Computed values

thermal ALD of Ru on Ru(0001) from Ru(cymene)(tmm), then O2, then CH3OH, doses: 10 Pa for 2 s then 100 Pa for 10 s then 100 Pa for 10 s, with 5 s purges, cymene: p-cymene, tmm: trimethylenemethane by a mean-field microkinetic model on r²SCAN+rVV10//rev-vdW-DF2 (worse than guessing on published processes) (remark: this model missed its lab check; the model has no sink for the precursor's carbon, so any that stays limits growth; no sign that the precursor is stable) → highest temperature of the ALD window (scanned from 50 to 400 °C) 400 °C
thermal ALD of Rh on Rh(211) from Rh(CH2CHCH2)(CO)2, then H2O, doses: 10 Pa for 2 s then 100 Pa for 10 s, with 5 s purges by a mean-field microkinetic model on rev-vdW-DF2 (worse than guessing on published processes) (remark: this model missed its lab check; every site acts as a step edge in the model; the precursor already loosens a ligand as it lands; the model has no sink for the precursor's carbon, so any that stays limits growth; no sign that the precursor is stable; rests on which adsorbates are assumed to crowd each other; the precursor may go on decomposing, so the real window may end far lower; the film may be impure) → highest temperature of the ALD window (scanned from 50 to 400 °C) 400 °C
IrCl(CO)3/CH3CH(CH3)OH thermal ALD process for Ir on Ir(111), doses: 10 Pa for 2 s then 100 Pa for 10 s, with 5 s purges by a mean-field microkinetic model on optB88-vdW//rev-vdW-DF2 (worse than guessing on published processes) (remark: this model missed its lab check; the model has no sink for the precursor's carbon, so any that stays limits growth; no sign that the precursor is stable; near this end, may be a numerical spike; near this end, a gap in growth may be false, as a full layer can jam in the model) → highest temperature of the ALD window (scanned from 50 to 400 °C) 150 °C
MoF5/B2H6 thermal ALD process for Mo on Mo(110), doses: 10 Pa for 2 s then 100 Pa for 10 s, with 5 s purges by a mean-field microkinetic model on r²SCAN+rVV10//rev-vdW-DF2 (worse than guessing on published processes) (remark: this model missed its lab check; near this end, growth that counts as self-limited may still rise with the dose) → highest temperature of the ALD window (scanned from 50 to 400 °C) 400 °C
thermal ALD of RhSi on Si-terminated MnP-type RhSi(011) (b < a < c) using Rh(CH2CHCH2)(CO)2 followed by SiH3CH3, doses: 10 Pa for 2 s then 100 Pa for 10 s, with 5 s purges by a mean-field microkinetic model on optB88-vdW//rev-vdW-DF2 (worse than guessing on published processes) (remark: this model missed its lab check; growth from the precursor alone may be false; the model has no sink for the precursor's carbon, so any that stays limits growth; no sign that the precursor is stable; a dose's limit may be the assumed depth at some temperatures) → highest temperature of the ALD window (scanned from 50 to 400 °C) 350 °C
thermally activated (plasma-free) ALD of CoAl on CoAl(110) exposing both Al and Co, exposures in the order Co(CO)3(NO), Al(CH3)3, H2, doses: 10 Pa for 2 s then 100 Pa for 10 s then 100 Pa for 10 s, with 5 s purges by a mean-field microkinetic model on optB88-vdW//rev-vdW-DF2 (worse than guessing on published processes) (remark: this model missed its lab check; growth from the precursor alone may be false; the model has no sink for the precursor's carbon, so any that stays limits growth; no sign that the precursor is stable; saturation is unsure, as dense layers rebuild the surface) → highest temperature of the ALD window (scanned from 50 to 400 °C) 400 °C
thermally activated (plasma-free) ALD of CoSi on CoSi(100) exposing both Co and Si, exposures in the order Co(CH2CHCH2)(CO)3, SiHCl3, H2, doses: 10 Pa for 2 s then 100 Pa for 10 s then 100 Pa for 10 s, with 5 s purges by a mean-field microkinetic model on rev-vdW-DF2 (worse than guessing on published processes) (remark: this model missed its lab check; growth from the precursor alone may be false; the model has no sink for the precursor's carbon, so any that stays limits growth; no sign that the precursor is stable; some by-products' volatility is assumed; whether it grows is reversed if a metal atom can join or leave the film with one halogen; rests on which adsorbates are assumed to crowd each other; the precursor may go on decomposing, so the real window may end far lower; the film may be impure; a dose's limit may be the assumed depth at some temperatures) → highest temperature of the ALD window (scanned from 50 to 400 °C) 325 °C
thermal ALD of MoSi2 on Si-terminated hexagonal MoSi2(10-11) from MoF5, then SiH4, doses: 10 Pa for 2 s then 100 Pa for 10 s, with 5 s purges by a mean-field microkinetic model on optB88-vdW//rev-vdW-DF2 (worse than guessing on published processes) (remark: this model missed its lab check; some by-products' volatility is assumed; saturation is unsure, as dense layers rebuild the surface; a dose's limit may be the assumed depth at some temperatures) → highest temperature of the ALD window (scanned from 50 to 400 °C) 400 °C